When an isolated sheet of Hf$_2$SeTe$_3$ (space group Pm) (1 layer) is calculated with DFT-LDA (remark: doubtful), the work function φ is 5.07 eV.
When Ta substituting for W in HfW2O8 (space group P-3m1) (1 in 6) is calculated with DFT (PBEsol), the total spin moment per cell is 1 Bohr magnetons and the largest on-site spin moment is 0.479 Bohr magnetons.
We ran r2SCAN meta-GGA on a S atom occupying an As lattice site (SAs) in Al$_2$PAs (space group P$\bar{6}$m2) (1 in 9) (remark: doubtful) and found that its electronic density of states near the Fermi level (within about 0.4 eV) is 0.087 states/eV per atom.
When a (0001) film of Fe (about 8 Å thick, with In for the outermost Fe) is calculated with LDA+SOC, the electronic density of states near the Fermi level (within about 0.2 eV) is 1.026 states/eV per atom, the largest on-site spin moment is 0.700 Bohr magnetons and the maximum absolute m$_{orb}$ over all atomic sites is 0.016 Bohr magnetons.
When V8N (space group P42/mnm) is calculated with SOGGA (remark: doubtful: it includes the strain energy of another functional's geometry), the formation enthalpy is -0.39 eV atom⁻¹.
When CsRbHCl (space group R3m) is calculated with HSE06 hybrid DFT, the calculated largest gap near E$_F$ is 4.301 eV and the calculated ε(lowest unoccupied) − ε(highest occupied) is 4.301 eV.
We ran N12-SX on InAlTe$_3$ (space group Cc) (remark: doubtful) and found that its direction-averaged hole mass m$_h$ (harmonic mean) is 0.467 m₀.
We ran PBEsol+DMFT on a (110) film of NiCu4 (about 8 Å thick ({210} on the underlying cubic axes), with Co for the outermost Cu) and found that its max. long-lived d moment (PM state) is 1.794 Bohr magnetons and its largest equal-time local magnetic moment of any d shell is 1.915 Bohr magnetons.
When the (311) surface of Te (space group Pm-3m) (10.5 Å film) is calculated with r2SCAN meta-GGA, the mean nearest-neighbour (NN) spacing is 3.009 Å, the film thickness (nucleus to nucleus) is 9.116 Å and the minimum interatomic distance is 2.900 Å.
We ran vdW-DF2 on MoNiP (space group Pnma) and found that its electronic density of states near the Fermi level (within about 0.4 eV) is 0.759 states/eV per atom.
When a neutral H interstitial in W2TiMoS8 (space group Pmm2) (24-atom cell, from the pure elements) is calculated with r²SCAN+D3(BJ), the defect formation enthalpy ΔH$_f$ is -0.12 eV.
When a neutral missing C atom (VC) (site 1 of 2) in Ti$_5$NbC$_2$N$_4$ (space group P3m1) (48-atom cell, from the pure elements) is calculated with DFT (PBEsol), the defect formation enthalpy ΔH$_f$ is 1.01 eV.
We ran HSE06 hybrid DFT on an As atom occupying a Sn lattice site (AsSn) (5-fold site) in Ba$_3$Au$_8$Sn$_3$ (space group P$\bar{1}$) (1 in 6) and found that its ΔE$_{sub}$ is 0.13 eV.
When TaNbC (space group Pmc2$_1$) is calculated with r2SCAN meta-GGA, the V/N is 13.9 Å³ per atom.
We ran r²SCAN+D4 on the neutral Ga self-interstitial (Ga$_\text{i}$) in Ca$_2$ZnGa$_3$Al$_4$ (space group P$\bar{4}$m2) (30-atom cell) and found that its electronic density of states near the Fermi level (within about 0.4 eV) is 0.255 states/eV per atom.
When a Ta atom occupying a Ti lattice site (TaTi) (next to 4 Al and 8 Co) in Ti$_2$NbCo$_6$Al$_3$ (space group Pmm2) (1 in 8) is calculated with r²SCAN+rVV10+SOC, the electronic density of states near the Fermi level (within about 0.4 eV) is 0.712 states/eV per atom.
We ran DFT (PBEsol) on Sc$_3$InS$_6$ (space group R3) and found that its formation enthalpy is -1.59 eV atom⁻¹.
We ran r2SCAN meta-GGA on a Cd atom occupying a Ga lattice site (CdGa) in SC16 gallium arsenide (1 in 16) and found that its calculated ε(lowest unoccupied) − ε(highest occupied) is 0.000 eV.
We ran HSE06 hybrid DFT on a neutral Se-on-P antisite in Cu3PSe4 (space group P-43m) (32-atom cell, from the pure elements) (remark: doubtful: it includes the strain energy of another functional's geometry) and found that its defect formation enthalpy ΔH$_f$ is 1.51 eV.
When ZnCdHg$_2$S$_3$Se (space group Pm) is calculated with HSE06 hybrid DFT, the electron effective mass m* is 0.11 m₀.
We ran r2SCAN meta-GGA on HfNb$_2$Sn (0 1 0) (space group P2$_1$/m) (7.2 Å film) and found that its electronic density of states near the Fermi level (within about 0.2 eV) is 1.143 states/eV per atom.
We ran DFT (PBEsol) on a Sn atom occupying a Sb lattice site (SnSb) in Y$_8$Sb$_3$Te$_4$S (space group R$\bar{3}$m) (1 in 6) and found that its ΔE$_{sub}$ is 0.75 eV.
We ran r2SCAN meta-GGA on CsTeSe$_3$ (0 0 1) (space group P2$_1$/c) (6.5 Å film) and found that its calculated energy gap is 0.44 eV.
We ran HLE16 on a neutral missing Ra atom (VRa) in RaB$_2$SnO$_6$ (space group R$\bar{3}$) (40-atom cell) and found that its total spin moment per cell is 2 Bohr magnetons and its largest on-site spin moment is 0.182 Bohr magnetons.
When YAlSi (1 1 0) (space group I4$_1$md) (7.2 Å film) is calculated with HSEsol (remark: doubtful: it includes the strain energy of another functional's geometry), the specific surface energy is 1.31 J/m².
We ran r2SCAN meta-GGA on ScNbAs (space group P4/nmm) and found that its unit-cell edge length a is 3.856 Å and its lattice constant c is 7.451 Å.
When Cd$_2$Hg$_4$Zn$_6$Te$_5$Se$_7$ (space group C2) is calculated with r2SCAN meta-GGA, the theoretical density is 6.394 g/cm3, the mean nearest-neighbour (NN) spacing is 2.575 Å, the unit-cell edge length a is 8.573 Å, the b lattice parameter is 36.86 Å, the lattice constant c is 6.061 Å and the β (conventional cell) is 134.9 degrees.
We ran HISS on GeSbTe (space group Pnna) and found that its calculated smallest direct gap is 1.435 eV and its direction-averaged hole mass m$_h$ (harmonic mean) is 0.642 m₀.
We ran r²SCAN+rVV10 on Zr$_2$Ge (1 0 0) (space group I4/mmm) (7.8 Å film) and found that its specific surface energy is 2.11 J/m².
When Ga$_2$AlAsTe$_3$ (0 1 0) (space group Cm) (6.1 Å film) is calculated with DFT (PBEsol), the specific surface energy is 0.48 J/m².
When a Nb atom occupying a Ru lattice site (NbRu) in Sr$_3$CoRuO$_6$ (space group R$\bar{3}$c) (1 in 4) is calculated with DFT (PBEsol), the ΔE$_{sub}$ is -5.45 eV.
We ran DFT (PBEsol) on the (100) surface of Mg2Si (space group P4/nmm) (4.1 Å film) and found that its specific surface energy is 0.74 J/m².